formula, symmetry, case, method, remark, isotropic component of the germanium-73 hyperfine tensor [MHz], b(⁷³Ge) (hyperfine tensor with A∥ = a + 2b) [MHz]
diamond-cubic Ge, Fd-3m, "Al on Ge's site next to S on Ge's site, at the measured lattice, charge 0, spin 1/2, about C3v symmetry, nucleus: Ge with 4 Ge at 2.45 to 2.46 Å, 2.45 Å from the atom with the most spin, mean of 6 alike", r2SCAN on HSE06 geometries, the cell is far too small for this state; sensitive to the k-mesh; the isotropic part lacks core polarization, -6.36, -0.43